First-principles data

formula; case; functional; remark; mixing enthalpy ΔH_mix with respect to BiSbS3 and BiGaS3 in the same 2D structure [meV/atom]
Bi2GaSbS6; atomically thin sheet; PBEsol; doubtful: the cell and its end members may not have kept one structure; 20.15